First-principles data

Crystal & Symmetry & Case & Method & Remark & Result \\
\hline
ZnGeO3 & R32 & - & HSE06 hybrid DFT & - & volume 9.8 A^3/atom \\
VCdZnN3 & Cm & - & SevenNet-0+D3(BJ) (machine-learned potential) & - & shear modulus (VRH average) 31.26 GPa; E_VRH 86.77 GPa; isotropic Poisson ratio (VRH) 0.388; vL (polycrystal) 5.390 km/s; shear sound speed (polycrystalline) 2.305 km/s; Debye temperature derived from elastic moduli 332.1 K \\
TeSO4 & C2/c & at 4 GPa & SevenNet-l3i5+D3(BJ) (machine-learned potential) & doubtful: it relaxed to a cell whose proportions differ from the given one's by over 8% & volume 13.4 A^3/atom \\
NiAu8 & I4/mmm & -1% uniaxial strain along [100] & BEEF-vdW & - & density of electronic states g(E) within roughly 0.2 eV on either side of the Fermi level 0.372 states/eV per atom \\
Ru4OsCrHf6 & Immm & - & GGA-PBEsol & - & density of electronic states g(E) within roughly 0.4 eV on either side of the Fermi level 0.539 states/eV per atom; DOS spin polarization near EF -37.08 %; largest atomic spin magnetic moment 1.007 μB \\
AtIBr2 & Cmc2_1 & at 4 GPa & WC & doubtful: the gap is so narrow that the bands may be crossed or inverted & calculated minimum direct energy gap 0.617 eV \\
CaSrS4 & C2/m & - & evGW0@PBEsol & - & calculated minimum direct energy gap 2.299 eV \\
FeTi3S6 & R-3 & - & HSE06 hybrid DFT & - & calculated band gap 0.00 eV \\
C10H12O8 & P-1 & - & r2SCAN+D3(BJ) & doubtful & harmonic mean of the directional hole effective masses 5.566 m0 \\
MnScCsI6 & P312 & - & HSE06 hybrid DFT & - & net spin moment 0.56 Bohr magnetons per atom \\
Zn3Cd3Se5Te & P3m1 & under biaxial strain of -0.8% in the (0001) plane & HSE06 hybrid DFT & - & calculated band gap 1.33 eV \\
Al2Ni5U & I4/mmm & - & GGA-PBEsol & - & net spin moment 0.14 Bohr magnetons per atom \\